## Sn2GeSi [R3m, #160], Sb-on-Ge substitution, 14.3% Sb
TPSS results
electronic DOS in a window of about ±0.4 eV centered on the Fermi energy: 0.223 states/eV per atom

## Si2GeSn [Pmma, #51], As-on-Sn substitution, 12.5% As
DFT-LDA results
remark: doubtful
electronic DOS in a window of about ±0.4 eV centered on the Fermi energy: 0.146 states/eV per atom

## W2SiGe [Pmm2, #25], neutral W monovacancy (next to 4 Ge and 2 Si), 32-atom cell
GGA-PBE results
mean outward relaxation of the nearest neighbours around the defect: -0.127 Å
displacement d_max of the most displaced host atom: 0.160 Å

## IrRu(11-20) surface [P-6m2, #187], 6.8 Å film
GGA-PBEsol results
remark: doubtful: it includes the strain energy of another functional's geometry
E_surf: 3.75 J/m²

## ZnO [F-43m], (110) surface, 9.8 Å film
GGA-PBE results
EA: 4.82 eV
measured: ZnO (P63mc): electron affinity 4.3 eV (n-type)

## CrSiTe3 [R-3, #148], Fe-on-Si substitution, 1 in 6
rev-vdW-DF2 results
remark: doubtful: the moment doesn't fit the electron count, so bands are partly filled on this k-mesh
total spin moment per cell: 20.87 Bohr magnetons
largest local magnetic moment (spin contribution): 3.145 Bohr magnetons

## FeSi-type OsSi(001) surface [P213, #198], 4.8 Å film
PW91 results
remark: doubtful: it includes the strain energy of another functional's geometry
E_surf: 2.37 J/m²

## Si2GeN4 [P21/m], (010) surface, 5.9 Å film
PET-OMat-S (machine-learned potential) results
E_surf: 2.33 J/m²